Calculations on the gas-phase protolysis Ga(CH3)3 + (CH3)2NNH2 → Ga(CH3N(CH3)NH)(CH3)2 + CH4 with ωB97X-D3(BJ) yield a Ga-N distance (new bond in the first product) of 1.83 Å, a Ga-N Mayer bond order (new bond in the first product) of 1.11, a Hirshfeld charge on the Ga in the first product of 0.51 e, a H-C distance (new bond in the second product) of 1.10 Å and a H-C Mayer bond order (new bond in the second product) of 1.00.